Calculations on Rh on Hf's site in monoclinic HfO2 in P21/c (charge +1, spin 1, about C1 symmetry, nucleus: Hf with 7 O at 2.02 to 2.30 Å, 3.45 Å from the atom with the most spin) with DFT-HSE06 (remark: hardly checked against measurements for such a metal; the isotropic part lacks core polarization) yield a Hf-177 isotropic HFCC of 4.12 MHz and a ¹⁷⁷Hf dipolar HFC A_dip (A∥ = A_iso + 2A_dip) of 0.57 MHz.